First-principles data

PBEsol on HSE06 geometries gives an O–O defect pair (O_i–O_i) in α-Al2O3 (charge -1, spin 1/2, about C1 symmetry, nucleus: O with 3 Al at 1.80 to 1.86 Å, 2.19 Å from the atom with the most spin) (remark: this charge is never the stable one) a ¹⁷O A_iso of -13.5 MHz, an anisotropic ¹⁷O hyperfine coupling constant b (A∥ = a + 2b) of -12.9 MHz, an eQV_zz/h at the ¹⁷O nucleus of 3.27 MHz and an integrated spin magnetization in the atom's Voronoi volume of 0.074 electrons. DD-PBE0 on HSE06 geometries predicts that Cr on Hf's site in monoclinic HfO2 (P21/c) (charge -2, spin 2, about C1 symmetry, nucleus: O with 2 Hf at 1.95 to 1.96 Å, 2.61 Å from the atom with the most spin) has a ¹⁷O A_iso of -5.05 MHz, an anisotropic ¹⁷O hyperfine coupling constant b (A∥ = a + 2b) of -0.99 MHz, an eQV_zz/h at the ¹⁷O nucleus of 1.01 MHz and an integrated spin magnetization in the atom's Voronoi volume of 0.026 electrons. PBEsol on HSE06 geometries predicts that a C–O defect pair (C_Si–O_i) in quartz (SiO2) (P3221, #154) (charge +1, spin 1/2, about C1 symmetry, nucleus: O with 1 O at 1.33 Å, part of the defect and with the most spin) has a ¹⁷O A_iso of -18.5 MHz, an anisotropic ¹⁷O hyperfine coupling constant b (A∥ = a + 2b) of -110 MHz, an eQV_zz/h at the ¹⁷O nucleus of 18.8 MHz and an integrated spin magnetization in the atom's Voronoi volume of 0.662 electrons. r2SCAN on HSE06 geometries predicts that Al substituting for Zr in m-ZrO2 (charge +1, spin 1, about C1 symmetry, nucleus: O with 3 Zr at 2.05 to 2.17 Å, 4.71 Å from the atom with the most spin) (remark: a lower, rearranged state exists; in a test radical the isotropic part was over 25% off the all-electron value) has a ¹⁷O A_iso of -6.74 MHz and an anisotropic ¹⁷O hyperfine coupling constant b (A∥ = a + 2b) of -6.74 MHz. PBEsol on HSE06 geometries predicts that Zn on Ga's site in InGaZnO4 (P2/m) (Ga and Zn ordered in rows, charge 0, spin 1/2, about Cs symmetry, nucleus: O with 1 Ga at 1.94 Å and 3 In at 2.21 to 2.25 Å, 2.73 Å from the atom with the most spin) has a ¹⁷O A_iso of 1.29 MHz, an anisotropic ¹⁷O hyperfine coupling constant b (A∥ = a + 2b) of -2.83 MHz, an eQV_zz/h at the ¹⁷O nucleus of -1.40 MHz and an integrated spin magnetization in the atom's Voronoi volume of 0.016 electrons. PBEsol on HSE06 geometries gives Co on Zn's site in wurtzite ZnO (P63mc) (charge +1, spin 2, about Cs symmetry, nucleus: O with 1 Co at 1.86 Å and 3 Zn at 2.02 to 2.06 Å, 1.86 Å from the atom with the most spin) (remark: not a gapped ground state in this method) a ¹⁷O A_iso of -11.9 MHz, an anisotropic ¹⁷O hyperfine coupling constant b (A∥ = a + 2b) of -3.11 MHz, an eQV_zz/h at the ¹⁷O nucleus of -0.76 MHz and an integrated spin magnetization in the atom's Voronoi volume of 0.225 electrons. PBEsol on HSE06 geometries gives Fe on Hf's site in HfZrO4 (Pc) (polar orthorhombic phase, Hf and Zr in alternate (001) planes, charge 0, spin 3, about C1 symmetry, nucleus: O with 1 Fe at 2.08 Å, 2 Zr at 2.11 to 2.24 Å and 1 Hf at 2.23 Å, 2.08 Å from the atom with the most spin) (remark: a lower, rearranged state exists; not a gapped ground state in this method) a ¹⁷O A_iso of -8.09 MHz, an anisotropic ¹⁷O hyperfine coupling constant b (A∥ = a + 2b) of -2.56 MHz, an eQV_zz/h at the ¹⁷O nucleus of -1.31 MHz and an integrated spin magnetization in the atom's Voronoi volume of 0.130 electrons.